Relaxed structures from a DFT study of Mn on In's site at the In core of the 90° Shockley partial in InP (F-43m)

They can include metastable forms and reference structures, such as a clean host or a free molecule. Learned potentials proposed many of the starting structures, and made any amorphous part.

The defect in the dipole's cell (In287MnP288, charge -1, net moment 5 μB), relaxed in r2SCAN:
576
Lattice="20.4103 -20.5032 0.021 22.9027 20.5032 -0.0398 0 0 16.707" pbc="T T T"
P 21.25 -17.522 0.021
P 16.282 -14.095 0.027
In 18.698 -13.244 0.02
P 11.416 -10.68 0.032
P 18.673 -10.679 0.014
In 13.839 -9.811 0.01
In 21.086 -9.826 0.006
P 21.13 -7.264 0.004
In 8.95 -6.389 0.021
In 16.326 -6.399 0.002
In 30.686 -6.446 0.002
P 37.671 -3.881 0.019
P 8.86 -3.828 0.017
In 3.985 -2.98 0.016
P 3.656 -0.429 0.021
P 39.746 -0.437 -0.018
In 1.209 0.431 0.008
In 8.171 0.47 0.043
P 36.885 2.933 0.019
P 15.014 3.117 0.001
In 39.292 3.84 0.002
In 10.288 3.948 0.004
In 17.391 3.921 0.001
P 31.885 6.349 0.028
P 24.597 6.421 -0.015
P 17.445 6.461 0.001
In 34.313 7.232 0.009
In 12.666 7.282 -0.014
In 19.837 7.305 -0.01
In 27.023 7.26 -0.01
P 12.654 9.814 -0.021
P 27.052 9.824 -0.008
P 19.84 9.853 -0.002
In 15.047 10.663 0.021
In 22.24 10.704 -0.01
In 29.473 10.673 0.005
P 29.44 13.24 -0.01
P 22.19 13.258 -0.007
In 17.38 14.082 0
In 24.594 14.109 -0.013
P 24.479 16.665 -0.019
In 19.626 17.514 -0.009
In 31.89 3.761 0.076
P 15.001 13.203 0.064
In 33.118 -3.051 0.191
In 14.539 0.609 0.219
P 33.814 -0.64 0.713
In 12.076 0.609 1.557
P 35.975 -0.517 1.932
In 12.672 -6.325 2.048
P 12.763 -3.741 1.96
P 29.969 -0.498 1.959
P 22.921 -0.423 2.043
In 25.374 0.443 1.965
P 25.704 2.99 2.045
In 28.171 3.809 2.045
In 9.063 7.309 2.046
P 22.902 20.067 2.035
P 17.638 -17.511 2.119
In 20.042 -16.656 2.109
P 19.918 -14.098 2.103
P 27.086 -14.044 2.073
In 15.026 -13.281 2.117
In 22.321 -13.246 2.093
P 15.033 -10.693 2.105
P 22.284 -10.687 2.091
P 29.451 -10.661 2.076
In 31.864 -9.876 2.083
In 10.214 -9.781 2.124
In 17.458 -9.829 2.103
In 24.681 -9.821 2.085
P 17.509 -7.257 2.104
P 24.709 -7.268 2.081
P 31.849 -7.348 2.073
P 10.23 -7.19 2.109
In 19.936 -6.404 2.093
In 27.11 -6.42 2.072
P 27.202 -3.866 2.055
P 5.235 -3.822 2.118
P 20.084 -3.841 2.094
In 22.511 -2.965 2.069
In 29.602 -3.038 2.052
In 36.506 -3.006 2.118
In 7.654 -2.927 2.142
In 15.283 -2.933 2.069
P 15.898 -0.44 2.125
In 4.806 0.433 2.138
In 18.272 0.436 2.106
In 40.886 0.438 2.076
P 4.401 2.977 2.084
P 18.51 2.992 2.085
P 11.442 3.052 2.054
In 35.565 3.68 2.112
In 6.747 3.919 2.054
In 20.905 3.868 2.078
In 13.803 3.966 2.064
P 35.51 6.297 2.086
P 21.004 6.424 2.081
P 28.243 6.382 2.068
P 13.851 6.493 2.087
In 30.682 7.224 2.12
In 16.255 7.29 2.09
In 23.409 7.286 2.078
P 16.248 9.83 2.103
P 23.436 9.844 2.082
P 30.704 9.811 2.093
In 18.637 10.695 2.088
In 25.849 10.696 2.081
P 18.58 13.242 2.092
P 25.814 13.258 2.08
In 20.97 14.103 2.081
In 28.23 14.119 2.084
P 20.843 16.653 2.075
In 23.229 17.517 2.063
In 34.226 -6.485 2.195
P 7.26 -0.381 2.238
P 33.036 2.86 2.212
P 34.163 -3.959 2.314
In 32.321 0.369 2.493
P 12.348 -0.44 3.898
In 28.8 0.422 4.009
In 37.212 0.399 4.043
P 30.635 -4.067 4.12
In 26.073 -2.986 4.142
In 11.634 -2.904 4.107
P 26.407 -0.438 4.116
P 39.7 -0.429 4.149
P 14.934 2.979 4.13
P 7.884 3.115 4.149
In 24.509 3.856 4.141
In 10.266 3.963 4.141
P 10.263 6.498 4.128
P 21.232 -17.52 4.203
In 23.624 -16.659 4.194
P 16.285 -14.101 4.2
P 23.508 -14.105 4.186
In 18.7 -13.248 4.191
In 25.896 -13.24 4.179
P 11.42 -10.693 4.203
P 18.676 -10.684 4.187
P 25.851 -10.692 4.175
In 28.246 -9.857 4.167
In 13.832 -9.784 4.187
In 21.088 -9.831 4.18
P 21.129 -7.271 4.177
P 28.242 -7.321 4.162
P 13.859 -7.195 4.169
In 30.658 -6.582 4.164
In 16.306 -6.371 4.191
In 23.535 -6.403 4.168
In 9.028 -6.255 4.199
P 37.695 -3.864 4.204
P 16.424 -3.803 4.201
P 23.665 -3.846 4.159
P 9.067 -3.644 4.2
In 3.938 -2.996 4.193
In 18.892 -2.964 4.18
P 3.548 -0.452 4.163
P 19.341 -0.43 4.236
In 1.139 0.43 4.17
In 14.735 0.409 4.216
In 21.776 0.442 4.166
P 29.352 2.94 4.16
P 22.084 2.992 4.159
P 36.878 2.961 4.19
In 17.321 3.849 4.164
In 39.296 3.835 4.164
P 31.879 6.337 4.228
P 17.411 6.404 4.176
P 24.616 6.419 4.156
In 34.313 7.216 4.174
In 12.66 7.31 4.172
In 19.806 7.271 4.168
In 27.04 7.272 4.155
P 12.647 9.841 4.166
P 19.823 9.825 4.174
P 27.08 9.843 4.162
In 15.054 10.647 4.197
In 22.222 10.688 4.17
In 29.503 10.719 4.174
P 15.024 13.178 4.234
P 22.17 13.242 4.171
P 29.509 13.303 4.164
In 17.387 14.094 4.184
In 24.572 14.094 4.165
P 24.44 16.648 4.158
In 19.647 17.534 4.164
In 31.864 3.748 4.295
In 32.934 -3.116 4.398
In 8.375 0.6 4.359
P 32.237 -0.627 4.982
In 10.846 0.6 5.651
P 30.18 -0.644 5.882
P 27.178 -3.894 6.237
In 29.581 -3.133 6.195
P 36.159 -0.451 6.194
In 40.874 0.437 6.236
In 25.323 0.459 6.232
P 11.444 3.043 6.186
P 25.683 3.002 6.242
In 28.134 3.847 6.223
In 13.829 3.874 6.227
In 20.893 3.85 6.244
P 13.842 6.425 6.238
In 9.062 7.298 6.222
In 23.406 7.269 6.244
P 25.801 13.236 6.249
In 28.214 14.093 6.244
In 23.223 17.519 6.25
P 22.899 20.071 6.234
P 17.617 -17.512 6.302
In 20.025 -16.659 6.294
P 19.908 -14.099 6.285
P 27.085 -14.06 6.276
In 15.07 -13.233 6.289
In 22.312 -13.249 6.278
P 15.049 -10.658 6.275
P 22.276 -10.69 6.273
P 29.45 -10.666 6.256
In 31.856 -9.858 6.276
In 10.217 -9.786 6.288
In 17.474 -9.819 6.275
In 24.674 -9.828 6.264
P 17.52 -7.255 6.268
P 24.699 -7.275 6.259
P 31.844 -7.327 6.276
P 10.229 -7.195 6.282
In 34.236 -6.495 6.336
In 19.944 -6.405 6.266
In 27.103 -6.445 6.255
In 12.664 -6.313 6.277
P 5.204 -3.856 6.268
P 20.087 -3.846 6.261
P 12.736 -3.724 6.286
In 22.512 -2.975 6.252
In 36.495 -2.992 6.282
In 7.608 -2.932 6.259
In 15.238 -2.919 6.31
P 6.991 -0.443 6.254
P 22.91 -0.433 6.263
In 4.626 0.423 6.282
In 18.114 0.44 6.316
P 4.385 2.981 6.265
P 18.485 2.983 6.256
In 35.653 3.825 6.294
In 6.749 3.895 6.261
P 20.998 6.41 6.253
P 28.232 6.409 6.252
P 35.558 6.396 6.27
In 30.671 7.247 6.295
In 16.235 7.27 6.264
P 16.24 9.814 6.284
P 23.431 9.828 6.253
P 30.7 9.826 6.268
In 18.63 10.681 6.262
In 25.844 10.676 6.251
P 18.579 13.229 6.268
In 20.965 14.102 6.26
P 20.838 16.654 6.257
P 34.178 -3.965 6.418
P 15.653 -0.381 6.441
P 33.222 2.937 6.383
In 33.784 0.43 6.726
P 10.549 -0.443 8.014
In 29.128 0.424 8.123
P 26.619 -0.431 8.23
In 28.271 -9.828 8.347
P 28.285 -7.28 8.345
In 23.539 -6.397 8.349
P 30.736 -3.901 8.323
P 23.681 -3.837 8.339
In 26.093 -2.958 8.319
In 11.26 -2.908 8.268
P 39.748 -0.438 8.343
In 8.157 0.407 8.326
In 21.73 0.445 8.337
In 37.314 0.368 8.313
P 7.937 2.982 8.318
P 22.059 2.992 8.341
P 29.398 2.968 8.282
P 15.003 3.105 8.339
In 10.278 3.925 8.256
In 17.38 3.912 8.345
In 24.485 3.863 8.329
P 24.595 6.418 8.34
P 10.256 6.463 8.3
In 12.659 7.272 8.318
In 19.831 7.297 8.342
In 27.021 7.257 8.344
P 12.651 9.807 8.328
P 27.05 9.819 8.346
In 22.234 10.696 8.343
P 22.179 13.249 8.347
P 29.438 13.234 8.341
In 24.582 14.097 8.339
P 24.457 16.651 8.334
In 19.625 17.513 8.346
P 21.235 -17.52 8.383
In 23.627 -16.659 8.379
P 16.282 -14.096 8.383
P 23.516 -14.101 8.366
In 18.697 -13.244 8.377
In 25.898 -13.211 8.357
P 11.416 -10.679 8.384
P 18.672 -10.679 8.369
P 25.869 -10.664 8.353
In 13.837 -9.803 8.37
In 21.085 -9.826 8.362
P 21.129 -7.263 8.358
P 13.882 -7.223 8.351
In 8.947 -6.384 8.369
In 16.324 -6.399 8.362
In 30.686 -6.447 8.356
P 37.67 -3.883 8.372
P 8.851 -3.827 8.357
P 16.466 -3.841 8.361
In 3.962 -2.996 8.366
In 18.913 -2.985 8.357
P 3.548 -0.456 8.401
P 19.315 -0.446 8.373
In 1.136 0.429 8.383
P 36.884 2.932 8.374
In 31.891 3.761 8.429
In 39.29 3.839 8.359
P 31.886 6.349 8.381
P 17.439 6.452 8.351
In 34.314 7.233 8.362
P 19.834 9.846 8.351
In 15.043 10.659 8.37
In 29.472 10.669 8.358
P 14.999 13.199 8.416
In 17.378 14.079 8.354
In 33.12 -3.051 8.545
In 14.54 0.598 8.565
P 33.817 -0.641 9.067
In 12.01 0.661 9.759
P 12.722 -3.689 10.318
P 29.973 -0.498 10.311
P 35.975 -0.52 10.285
In 25.377 0.442 10.321
P 11.443 3.088 10.34
P 27.095 -14.076 10.43
P 22.283 -10.688 10.447
P 29.455 -10.685 10.431
In 31.863 -9.884 10.432
In 24.68 -9.822 10.441
P 31.848 -7.355 10.426
P 24.71 -7.269 10.435
In 19.936 -6.408 10.448
In 27.111 -6.422 10.427
In 12.657 -6.286 10.405
P 27.204 -3.868 10.409
In 22.512 -2.967 10.424
In 29.604 -3.039 10.405
In 15.256 -2.945 10.428
P 22.924 -0.426 10.405
In 40.874 0.435 10.45
P 4.421 2.968 10.433
P 18.488 2.985 10.44
P 25.704 2.989 10.401
In 28.171 3.809 10.4
In 6.789 3.88 10.407
In 20.889 3.86 10.434
In 13.805 3.983 10.392
P 35.509 6.297 10.44
P 20.995 6.417 10.434
P 28.243 6.382 10.423
P 13.848 6.505 10.428
In 9.072 7.28 10.395
In 16.255 7.292 10.439
In 23.401 7.279 10.431
P 23.43 9.836 10.435
P 30.704 9.811 10.447
In 18.635 10.693 10.442
In 25.842 10.687 10.434
P 18.578 13.24 10.446
P 25.805 13.247 10.432
In 20.967 14.1 10.436
In 28.219 14.104 10.432
P 20.839 16.65 10.431
In 23.225 17.513 10.42
P 22.886 20.062 10.43
P 17.634 -17.513 10.479
In 20.038 -16.657 10.473
P 19.917 -14.098 10.461
In 15.025 -13.281 10.471
In 22.319 -13.246 10.453
P 15.033 -10.693 10.46
In 10.215 -9.78 10.474
In 17.458 -9.831 10.459
P 17.51 -7.26 10.461
P 10.228 -7.189 10.456
In 34.224 -6.489 10.548
P 5.213 -3.842 10.465
P 20.085 -3.845 10.451
In 36.505 -3.01 10.472
In 7.626 -2.943 10.468
P 7.225 -0.411 10.517
P 15.82 -0.443 10.525
In 4.78 0.413 10.45
In 18.215 0.433 10.488
In 35.564 3.681 10.466
In 30.682 7.224 10.474
P 16.246 9.83 10.454
P 33.037 2.86 10.566
P 34.162 -3.963 10.668
In 32.324 0.369 10.847
P 12.032 -0.343 12.268
In 28.805 0.423 12.361
In 37.206 0.398 12.402
In 10.288 3.911 12.441
In 23.646 -16.67 12.543
P 23.516 -14.114 12.539
In 18.698 -13.25 12.547
In 25.903 -13.247 12.524
P 18.676 -10.687 12.541
P 25.855 -10.698 12.526
In 28.251 -9.867 12.518
In 13.828 -9.778 12.536
In 21.087 -9.833 12.534
P 21.132 -7.274 12.53
P 28.243 -7.33 12.515
P 13.854 -7.186 12.513
In 30.658 -6.585 12.516
In 16.305 -6.373 12.546
In 23.536 -6.403 12.52
In 9.019 -6.276 12.546
P 30.635 -4.07 12.473
P 23.668 -3.848 12.511
P 9.034 -3.673 12.535
In 3.946 -2.995 12.545
In 18.888 -2.969 12.533
In 26.076 -2.986 12.494
In 11.563 -2.885 12.469
P 3.596 -0.447 12.537
P 26.414 -0.44 12.467
P 39.691 -0.432 12.519
In 1.175 0.429 12.54
In 21.764 0.44 12.519
Mn 7.97 0.637 12.522
P 29.354 2.94 12.513
P 7.936 3.022 12.503
P 14.893 2.991 12.482
P 22.076 2.99 12.512
P 36.876 2.96 12.546
In 17.302 3.843 12.519
In 39.293 3.834 12.521
In 24.503 3.853 12.494
P 17.401 6.4 12.529
P 24.611 6.416 12.51
P 10.267 6.454 12.485
In 34.313 7.218 12.528
In 12.655 7.303 12.517
In 19.8 7.267 12.522
In 27.036 7.269 12.508
P 12.643 9.835 12.518
P 19.821 9.822 12.527
P 27.075 9.839 12.516
In 15.051 10.643 12.549
In 22.22 10.686 12.523
In 29.499 10.712 12.528
P 22.172 13.241 12.525
P 29.5 13.295 12.515
In 17.385 14.092 12.539
In 24.575 14.094 12.518
P 24.447 16.649 12.513
In 19.646 17.532 12.522
P 21.249 -17.522 12.557
P 16.284 -14.103 12.553
P 11.418 -10.69 12.555
P 37.693 -3.866 12.56
P 16.419 -3.806 12.553
P 19.326 -0.433 12.592
In 14.569 0.433 12.554
In 31.865 3.748 12.648
P 31.879 6.338 12.581
P 15.022 13.175 12.588
In 32.933 -3.117 12.752
P 32.237 -0.629 13.335
P 30.18 -0.646 14.236
In 29.581 -3.135 14.548
In 11.315 0.648 14.456
In 20.034 -16.662 14.643
P 19.911 -14.101 14.637
P 27.097 -14.064 14.621
In 22.315 -13.252 14.627
In 15.068 -13.234 14.64
P 15.049 -10.66 14.621
P 22.277 -10.693 14.625
P 29.455 -10.677 14.608
In 31.858 -9.86 14.631
In 10.217 -9.788 14.643
In 17.474 -9.822 14.627
In 24.674 -9.828 14.611
P 17.523 -7.258 14.619
P 24.7 -7.275 14.611
P 31.843 -7.33 14.63
P 10.226 -7.195 14.636
In 19.946 -6.408 14.617
In 27.104 -6.446 14.604
In 12.661 -6.316 14.622
P 20.091 -3.851 14.609
P 27.178 -3.896 14.589
P 5.226 -3.835 14.623
P 12.727 -3.718 14.618
In 22.515 -2.977 14.602
In 36.493 -2.992 14.636
In 7.64 -2.932 14.611
P 36.152 -0.452 14.551
P 7.244 -0.392 14.56
P 22.919 -0.437 14.604
In 4.791 0.42 14.607
In 40.888 0.439 14.593
In 25.329 0.459 14.58
P 4.428 2.973 14.61
P 18.471 2.983 14.608
P 25.684 3.002 14.592
P 11.444 3.139 14.586
In 20.885 3.85 14.595
In 28.134 3.847 14.576
In 35.651 3.826 14.648
In 6.79 3.895 14.59
In 13.874 3.921 14.603
P 20.995 6.411 14.606
P 28.232 6.41 14.605
P 35.556 6.397 14.623
P 13.843 6.457 14.599
In 30.671 7.247 14.649
In 9.074 7.286 14.575
In 16.245 7.282 14.621
In 23.405 7.272 14.597
P 16.242 9.823 14.639
P 23.434 9.832 14.607
P 30.7 9.827 14.623
In 18.634 10.686 14.616
In 25.848 10.684 14.604
P 18.583 13.233 14.622
P 25.811 13.247 14.602
In 20.97 14.106 14.614
In 28.226 14.107 14.598
P 20.846 16.657 14.612
In 23.233 17.522 14.605
P 22.919 20.073 14.595
P 17.625 -17.511 14.654
In 34.235 -6.496 14.69
In 15.233 -2.913 14.658
In 18.071 0.442 14.652
P 33.22 2.937 14.737
P 34.176 -3.967 14.773
P 15.583 -0.362 14.755
In 33.779 0.43 15.081
In 29.127 0.423 16.476
In 11.292 -2.987 16.645
P 10.55 -0.496 16.551
P 26.618 -0.431 16.582
P 29.397 2.968 16.635
In 23.642 -16.663 16.714
P 23.521 -14.104 16.712
In 25.898 -13.205 16.698
P 25.869 -10.659 16.7
In 28.271 -9.823 16.693
P 28.285 -7.277 16.695
P 13.887 -7.234 16.689
In 23.539 -6.398 16.701
P 30.734 -3.9 16.676
P 16.47 -3.839 16.7
P 23.681 -3.837 16.691
In 18.918 -2.983 16.701
In 26.092 -2.958 16.671
P 19.325 -0.445 16.685
In 21.738 0.447 16.67
In 37.312 0.369 16.665
P 7.939 3.024 16.692
P 22.062 2.994 16.687
In 24.487 3.865 16.678
P 10.262 6.479 16.671
